{"compound": "C₁₈H₁₆N₂O₄", "space_group": "P1̄, no. 2", "method": "DD-RSH-CAM", "calculated E_g (direct) [eV]": 4.993}
{"compound": "UPdCu4", "space_group": "F-43m", "method": "HSE06", "calculated E_g (direct) [eV]": 0.557}
{"compound": "zircon-type AsO₄Yb", "system": "-1.5% uniaxial strain along [001]", "method": "r2SCAN", "remark": "4f levels left out", "calculated E_g (direct) [eV]": 4.729}
{"compound": "C22H12N2O2S", "space_group": "P-1", "system": "at 3 GPa", "method": "DSH", "calculated E_g (direct) [eV]": 1.726}
{"compound": "B₂BaBe₂F₂O₆Zn", "space_group": "P3̄, no. 147", "system": "at 8 GPa", "method": "PBE0", "calculated E_g (direct) [eV]": 8.736}
{"compound": "BeCd₇S₆Se₂", "space_group": "P3m1, no. 156", "system": "+2% biaxial strain in the (11-20) plane", "method": "HSE06", "calculated E_g (direct) [eV]": 1.451, "E_strained − E_unstrained [meV atom⁻¹]": 4.932, "half-trace of the in-plane stress tensor (compression negative) [GPa]": 1.721}
{"compound": "ordered Mg₀.₆Cd₀.₂Zn₀.₂Se₀.₂Te₀.₈", "space_group": "Cm, no. 8", "method": "GW (G0W0 from r²SCAN)", "calculated E_g (direct) [eV]": 2.654}
{"compound": "CaAg2SnTe4", "space_group": "I-42m", "method": "EV93", "calculated E_g (direct) [eV]": 1.043}
{"compound": "B6P5As", "space_group": "Cm", "system": "+2.25% shear strain between [001] and [010]", "method": "evGW@r²SCAN", "calculated E_g (direct) [eV]": 2.204}
{"compound": "Br₈Pd₄SeTe₃", "space_group": "Cm, no. 8", "method": "SOGGA11-X", "calculated E_g (direct) [eV]": 2.638}
{"compound": "C₃H₅N₉", "space_group": "P1̄, no. 2", "method": "HSEsol", "calculated E_g (direct) [eV]": 4.732, "hole conductivity effective mass (directional harmonic mean) [m_e]": 5.098}
{"compound": "high-pressure clinoenstatite (MgO₃Si)", "system": "+2% biaxial strain in the (100) plane", "method": "HSE06", "calculated E_g (direct) [eV]": 6.572, "median photon energy hν for optical transitions [eV]": 14.57, "experiment": "unstrained MgO3Si (enstatite, Pbca): band gap = 8.8 eV (300 K, normal-incidence specular reflectance)"}